First-principles data

In2Ga2SSe3 [Pm], sheet, 2 layers by HSE06+D3 → average distance from each atom to its closest neighbor 2.461 Å, vertical height h between the lowest and highest atoms 13.56 Å, average interlayer distance d 8.417 Å
Ba1 Mn1 O7 P2 [P-1] by PBEsol+DMFT → maximum dynamically screened moment of a d shell in the paramagnetic state 4.869 Bohr magnetons, maximum short-time (τ = 0) d-shell moment 4.882 Bohr magnetons
RbKNaSb [F-43m], Bi substituting for Sb, 1 in 8 by ωB97X → computed largest spacing between adjacent energy levels near the Fermi level 5.365 eV, computed electronic gap between occupied and empty levels 5.365 eV
ordered PbS0.4Se0.6 [C2/m], neutral lead monovacancy (V_Pb) (next to 3 S and 3 Se), 30-atom supercell by r2SCAN → average outward displacement of the defect's nearest neighbors 0.116 Å, max. displacement of host atoms 0.183 Å